We ran r2SCAN+rVV10 on a random alloy of SnSe0.75Te0.25 (Pnma) and found that its ΔH_mix is 9.6 meV/atom, its regular solution parameter Ω is 0.102 eV per shared site, its ρ is 6.10 g/cc and its relative volume of mixing ΔV_mix/V_Vegard is 0.6 %. When a randomly mixed alloy of Pb₀.₉₃₈Fe₀.₀₆₂S (No. 225) is calculated with r2SCAN+rVV10, the ΔH_mix is 21.3 meV/atom, the regular solution parameter Ω is 0.728 eV per shared site, the total spin moment per atom is 0.00 μB per atom, the ρ is 7.38 g/cc and the relative volume of mixing ΔV_mix/V_Vegard is 1.8 %. When a randomly mixed alloy of Hf₀.₆₂₅Mo₀.₃₇₅O₂ (No. 14) is calculated with r²SCAN, the ΔH_mix is 17.1 meV/atom, the regular solution parameter Ω is 0.219 eV per shared site, the ρ is 8.86 g/cc and the relative volume of mixing ΔV_mix/V_Vegard is 0.4 %. When a randomly mixed alloy of CaAl₃.₆Ga₀.₄O₇ (No. 15) is calculated with r²SCAN, the ΔH_mix is 1.3 meV/atom, the regular solution parameter Ω is 0.043 eV per shared site, the ρ is 3.06 g/cc and the relative volume of mixing ΔV_mix/V_Vegard is 0.0 %. We ran r²SCAN on a randomly mixed alloy of Mg₀.₇₅Zn₀.₂₅SiP₂ (No. 122) and found that its ΔH_mix is 9.7 meV/atom, its regular solution parameter Ω is 0.207 eV per shared site, its ρ is 2.54 g/cc and its relative volume of mixing ΔV_mix/V_Vegard is 0.1 %. When a random alloy of Pt3In0.25Zn0.75 (Pm-3m) is calculated with r²SCAN, the ΔH_mix is 7.4 meV/atom, the regular solution parameter Ω is 0.158 eV per shared site, the ρ is 18.18 g/cc and the relative volume of mixing ΔV_mix/V_Vegard is 0.2 %. We ran r²SCAN on a randomly mixed alloy of BaZr₀.₀₉₅Sn₀.₉₀₅O₃ (No. 221) and found that its ΔH_mix is -6.3 meV/atom, its regular solution parameter Ω is -0.364 eV per shared site, its ρ is 7.06 g/cc and its relative volume of mixing ΔV_mix/V_Vegard is 0.0 %. We ran r2SCAN+rVV10 on a randomly mixed alloy of Pb₀.₇₅₆Cd₀.₂₄₄S (No. 225) and found that its ΔH_mix is 19.5 meV/atom, its regular solution parameter Ω is 0.212 eV per shared site, its ρ is 7.26 g/cc and its relative volume of mixing ΔV_mix/V_Vegard is 0.5 %. When a randomly mixed alloy of Zr₅Pt₀.₇₅Sb₂.₂₅ (No. 193) is calculated with r²SCAN, the ΔH_mix is 3.2 meV/atom, the regular solution parameter Ω is 0.045 eV per shared site, the total spin moment per atom is 0.00 μB per atom, the ρ is 8.27 g/cc and the relative volume of mixing ΔV_mix/V_Vegard is 0.5 %. We ran r²SCAN on a random alloy of Ga1.875Lu0.125O3 (C2/m) and found that its ΔH_mix is 23.6 meV/atom, its regular solution parameter Ω is 1.006 eV per shared site, its ρ is 6.21 g/cc and its relative volume of mixing ΔV_mix/V_Vegard is 0.3 %. We ran r²SCAN on a randomly mixed alloy of Mo₂.₂₅V₀.₇₅Ge (No. 223) and found that its ΔH_mix is -46.7 meV/atom, its regular solution parameter Ω is -0.332 eV per shared site, its total spin moment per atom is 0.00 μB per atom, its ρ is 9.32 g/cc and its relative volume of mixing ΔV_mix/V_Vegard is -0.1 %. When a randomly mixed alloy of Cu₃As₀.₂₅Fe₀.₇₅S₄ (No. 121) is calculated with r²SCAN, the ΔH_mix is -1.5 meV/atom, the regular solution parameter Ω is -0.065 eV per shared site, the total spin moment per atom is 0.28 μB per atom, the ρ is 4.44 g/cc and the relative volume of mixing ΔV_mix/V_Vegard is 0.0 %. When a randomly mixed alloy of La₀.₅Y₁.₅BiO₂ (No. 139) is calculated with r²SCAN, the ΔH_mix is 3.4 meV/atom, the regular solution parameter Ω is 0.045 eV per shared site, the ρ is 6.96 g/cc and the relative volume of mixing ΔV_mix/V_Vegard is 0.7 %. When a randomly mixed alloy of Ir₀.₅Ni₀.₅Ge (No. 62) is calculated with r²SCAN, the ΔH_mix is -25.4 meV/atom, the regular solution parameter Ω is -0.204 eV per shared site, the ρ is 11.3 g/cc and the relative volume of mixing ΔV_mix/V_Vegard is 0.9 %. When a randomly mixed alloy of Hf₀.₇₄₃Zr₀.₂₅₇S₂ (No. 164) is calculated with r2SCAN+rVV10, the ΔH_mix is 0.4 meV/atom, the regular solution parameter Ω is 0.007 eV per shared site, the ρ is 5.42 g/cc and the relative volume of mixing ΔV_mix/V_Vegard is 0.0 %. We ran r²SCAN on a randomly mixed alloy of Ca₀.₁Sr₀.₉MoO₄ (No. 88) and found that its ΔH_mix is 2.0 meV/atom, its regular solution parameter Ω is 0.134 eV per shared site, its ρ is 4.65 g/cc and its relative volume of mixing ΔV_mix/V_Vegard is 0.1 %. We ran r2SCAN+rVV10 on a random alloy of Sn0.5La0.5Te (Fm-3m) (remark: The cell didn't keep the structure that is given, since its atoms moved up to 2.1 Å from their sites and it was strained by 4%, so its values are those of a distorted form) and found that its ΔH_mix is 21.0 meV/atom, its regular solution parameter Ω is 0.168 eV per shared site, its ρ is 6.05 g/cc and its relative volume of mixing ΔV_mix/V_Vegard is 7.9 %. When a randomly mixed alloy of Cu₂CdGeTe₂Se₂ (No. 121) is calculated with r2SCAN+rVV10, the ΔH_mix is 14.4 meV/atom, the regular solution parameter Ω is 0.115 eV per shared site, the ρ is 5.93 g/cc and the relative volume of mixing ΔV_mix/V_Vegard is 0.0 %. When a randomly mixed alloy of Ni₂.₂₅Nb₀.₇₅P (No. 82) is calculated with r²SCAN (remark: The cell didn't keep the structure that is given, since its atoms moved up to 1.5 Å from their sites and it was strained by 15%, so its values are those of a distorted form), the ΔH_mix is 47.1 meV/atom, the regular solution parameter Ω is 0.335 eV per shared site, the ρ is 7.85 g/cc and the relative volume of mixing ΔV_mix/V_Vegard is 6.5 %. We ran r²SCAN on a random alloy of Ga1.75Y0.25Se3 (Cc) (remark: The cell didn't keep the structure that is given, since its atoms moved up to 1.1 Å from their sites, so its values are those of a distorted form) and found that its ΔH_mix is 17.9 meV/atom, its regular solution parameter Ω is 0.409 eV per shared site, its ρ is 4.82 g/cc and its relative volume of mixing ΔV_mix/V_Vegard is -1.8 %. We ran r2SCAN+U on a randomly mixed alloy of Sr₆YMn₀.₂₅Sc₀.₇₅(BO₃)₆ (No. 2) and found that its ΔH_mix is 0.4 meV/atom, its regular solution parameter Ω is 0.074 eV per shared site, its total spin moment per atom is 0.03 μB per atom, its ρ is 4.22 g/cc and its relative volume of mixing ΔV_mix/V_Vegard is 0.0 %. When a randomly mixed alloy of CaV₀.₇₅Mo₀.₂₅O₃ (No. 62) is calculated with r2SCAN+U, the ΔH_mix is -1.8 meV/atom, the regular solution parameter Ω is -0.047 eV per shared site, the total spin moment per atom is 0.00 μB per atom, the ρ is 4.50 g/cc and the relative volume of mixing ΔV_mix/V_Vegard is 0.1 %. We ran r2SCAN+rVV10 on a random alloy of In0.111Ga0.889As (F-43m) and found that its ΔH_mix is 7.6 meV/atom, its regular solution parameter Ω is 0.154 eV per shared site, its ρ is 5.38 g/cc and its relative volume of mixing ΔV_mix/V_Vegard is 0.0 %. We ran r²SCAN on a randomly mixed alloy of Sc₀.₇₅Mg₀.₂₅Ni₂Sn (No. 225) and found that its ΔH_mix is 5.5 meV/atom, its regular solution parameter Ω is 0.118 eV per shared site, its ρ is 7.73 g/cc and its relative volume of mixing ΔV_mix/V_Vegard is 0.2 %.